Computed values

Crystal; Symmetry; Case; Method; Remark; Result
amorphous phase of In-Ga-Zn-O with 2:1:1 cation stoichiometry; -; "Ga atom (with a share of the trapped electrons; neighbours O at 1.86, 1.91 and 1.91 Å; nearest metal Ga at 2.41 Å; 1.0 Å from the defect) at an O vacancy with one H 2.2 Å away (charge -1; as H on metal; the missing O was bonded to 1 In and 2 Ga; the metals nearest to the vacant site are Ga at 1.0 Å, Ga at 1.8 Å, In at 2.7 Å, In at 3.0 Å and Zn at 3.4 Å)"; r2SCAN meta-GGA; "a learned potential made the glass; metals trap two of the electrons, and in HSE06 such forms are almost never as stable as charge +1"; gain ΔN_s in sphere-integrated s-state occupation, referenced to the same atom in the defect-free system 0.15
the reaction TiCp2* → Ti(Cp)* + (Cp)* on Si/Ti-terminated Ti5Si3(0001); -; -; rev-vdW-DF2; "this method missed its lab check; the program warned about an electronic state"; E_a from the adsorbed reactant 0.63 eV
reaction Ni(tmeda)Cl2* + Al* → Ni(tmeda)Cl* + AlCl* on Al-terminated NiAl(100); -; tmeda: tetramethylethylenediamine; RPBE//rev-vdW-DF2; "the barrier may be too low, as DFT didn't follow the whole path; the barrier may be far too high, as the path may not begin at the reactant's lowest pose"; activation energy relative to the separately adsorbed reactants 0.73 eV
subsurface interstitial B under the Si-terminated PtSi(011) surface; -; axes b < a < c, 1.3 B atoms/nm², most stable site 2.37 to 4.73 Å deep; BEEF-vdW on rescaled rev-vdW-DF2 geometries; "the same calculation in rev-vdW-DF2 missed its lab check on pure metals; a host atom moved far off its site"; formation energy of absorbed B from gas-phase BH3 with 3/2 H2(g) as by-product (negative means exothermic) 1.24 eV
diamond cubic Si; -; substitutional Au neighboring a Na interstitial (Au(Si)–Na(i)), charge -1, spin 1/2, about C1 symmetry, nucleus: Si with 3 Si at 2.34 to 2.42 Å, 1 Au at 2.50 Å and 1 Na at 2.77 Å, with the most spin; HSE06 hybrid DFT; the isotropic part lacks core polarization; "smallest-magnitude principal value of the ²⁹Si hyperfine tensor -175 MHz; ²⁹Si A-tensor principal component of second-largest magnitude -176 MHz; silicon-29 hyperfine interaction along the principal axis of strongest coupling -272 MHz"
oxygen vacancy (V_O) in amorphous gallium zinc oxide with Ga:Zn = 1:5; -; model 6 (150 atoms/cell); HSE06 (relaxed in HSE06); "a learned potential made the glass; not checked against measurements; corrected for the glass's own relaxation"; minimax barrier for long-range diffusion starting at the lowest-energy site, charge state +2 1.64 eV
Al; Fm-3m, cubic; interstitial B paired with interstitial N, 108-site supercell, B–N distance 4.38 Å, no shared host neighbors, B coordinated by 6 Al and N by 4 Al; RPBE on rescaled r2SCAN geometries; not checked against measurements; E_bind (> 0 attractive, < 0 repulsive) -0.030 eV
SiGe (F-43m) with Zn on 1.56% of the Si sites (3.7×10²⁰ cm⁻³); -; ordered alloy, periodic array of neutral dopants, at the undoped r2SCAN lattice, no spin-orbit coupling; r2SCAN meta-GGA; not checked against measurements; "doping-induced shift of the lowest sublevel of the split valence band edge -0.362 eV; spectral weight (SW) of the lowest of the levels split from the top of the valence band 22 %; doping-induced shift of the second-lowest VBM-derived level 0.188 eV; spectral weight of the second-lowest VBM-derived level 77 %"